Simulation summary

When LiGaF4 (Cmmm) is calculated with r2SCAN, the volume is 10.4 Å³ per atom.

We ran r2SCAN on SrNdInO4 (Cmc21) and found that its formation energy is -2.76 eV per atom.

We ran PBEsol on LiMgIrGe (F-43m) and found that its magnetic moment is 0.00 μB per atom.

We ran r2SCAN on ZrGeAs (P4/nmm) and found that its magnetic moment is 0.00 μB per atom.

When Au3PbGe (P4mm) is calculated with PBE, the density is 13.11 g/cm³, the energy above competing phases is 31 meV/atom, the cohesive energy is 3.18 eV/atom and the states at Fermi level is 0.53 per eV per atom.

As measured, AgI (phase not stated) has a density of 5.68 g/cm³ (298 K) and a cohesive energy of 453.23 kJ/mol (298 K). We ran r2SCAN+rVV10 on NaCl-type silver(I) iodide and found that its density is 6.98 g/cm³, its energy above competing phases is 13 meV/atom and its cohesive energy is 2.57 eV/atom.

When Hf2PI2 (R-3m) is calculated with optB86b-vdW, the volume is 25.9 Å³ per atom.

We ran r2SCAN+rVV10 on InSb2Se4Br (P3m1) and found that its density is 5.64 g/cm³, its energy above competing phases is 29 meV/atom and its cohesive energy is 3.04 eV/atom.